Calculations on the intermediate in the aqueous cleavage of the Ga-O bond of Ga(OH)2(H2O)-OIn(OH)2(H2O) (a cluster model of an oxide of In, Ga, Zn or Sn, such as IGZO or ITO) by HF (3 further explicit waters, etchant at 1 mol/L, a path on which the metal first binds the new group; at this point: with the bond whole and a new group other than water on the metal) with ωB97M-V/SMD//B3LYP-D4 yield a Ga(central)–O(leaving) Wiberg index of 0.50, a charge of the central Ga in Knizia's intrinsic atomic orbital scheme of 1.34 e, an IAO-derived partial atomic charge on the O being displaced of -0.86 e and a Wiberg bond index of the newly formed Ga–F bond of 0.42.
With ωB97M-V/SMD//B3LYP-D4, we obtain for the intermediate that forms as H₃PO₄ cleaves the Ga–O bond of an aqueous Ga(OH)F(H₂O)-OGa(OH)₂(H₂O) cluster representing Ga₂O₃ (3 further explicit waters, etchant at 1 mol/L, a path on which the metal first binds the new group; at this point: with the bond whole and a new group other than water on the metal) a Ga(central)–O(leaving) Wiberg index of 0.44, a charge of the central Ga in Knizia's intrinsic atomic orbital scheme of 1.42 e and an IAO-derived partial atomic charge on the O being displaced of -0.81 e.
Calculations on the second transition state in the aqueous cleavage of the Ga-O bond of Ga(OH)2(H2O)-OIn(OH)2(H2O) (a cluster model of an oxide of In, Ga, Zn or Sn, such as IGZO or ITO) by oxalic acid (3 further explicit waters, etchant at 1 mol/L, a path on which the metal first binds the new group; at this point: 2 H transfers) with ωB97M-V/SMD//B3LYP-D4 yield a Ga(central)–O(leaving) Wiberg index of 0.35, a charge of the central Ga in Knizia's intrinsic atomic orbital scheme of 1.34 e and an IAO-derived partial atomic charge on the O being displaced of -0.74 e.
With ωB97M-V/SMD//B3LYP-D4, we obtain for the third intermediate in the aqueous cleavage of the Ga-O bond of Ga(OH)2(H2O)-OZn(OH)(H2O)2 (a cluster model of an oxide of In, Ga, Zn or Sn, such as IGZO or ITO) by oxalic acid (3 further explicit waters, etchant at 1 mol/L, a path on which the metal first binds the new group; at this point: with the bond whole and a new group other than water on the metal) a Ga(central)–O(leaving) Wiberg index of 0.31, a charge of the central Ga in Knizia's intrinsic atomic orbital scheme of 1.35 e and an IAO-derived partial atomic charge on the O being displaced of -0.76 e.